DFT results

With r2SCAN+rVV10, we obtain for C₁₆H₁₆N₂O₂S₂ (C2/c) an average net Bader charge per C atom of 0.24 e, an average net Bader charge per H atom of 0.07 e, an average net Bader charge per O atom of -1.23 e, an average net Bader charge per N atom of -1.30 e and an average net Bader charge per S atom of 0.01 e.

With r2SCAN, we obtain for FeGeOS (Pca2₁) an electric field gradient Vzz at Fe of 12.0 ×10²¹ V/m², an asymmetry parameter of the electric field gradient at Fe of 0.71, an electric field gradient Vzz at Ge of -13.0 ×10²¹ V/m², an asymmetry parameter of the electric field gradient at Ge of 0.53, a magnitude of the Ge quadrupole coupling constant of 61.7 MHz and a highest-frequency Ge NQR line of 10.0 MHz.